r2SCAN+rVV10 gives AsH3 adsorbed on amorphous InGaZnO4 with 6.9 OH per nm² (coverage 0.86 per nm², intact) (remark: one small patch, and a learned potential made the glass; the surface is metastable, as it has a lower form) a shortest As_ads–Ga_surf bond distance of 3.03 Å and a largest adsorption-induced change in As-H bond length of -0.011 Å.